Computed values

formula; space group; system; method; remark; result
Ca2ZrTaO6; P4/mmm; -; MACE-MPA-0 (machine-learned potential); -; "Voigt–Reuss–Hill shear modulus 62.76 GPa; Hill Young's modulus EH 167.1 GPa; elastic stiffness c11 245.4 GPa; elastic stiffness c12 166.3 GPa; elastic stiffness c13 85.81 GPa; elastic stiffness c33 321.2 GPa"
CsMnP; P4/nmm, #129; NSP calculation; DFT (LDA); doubtful: it includes the strain energy of another functional's geometry; total energy relative to the ferromagnetically initialized calculation 71.64 meV per Mn atom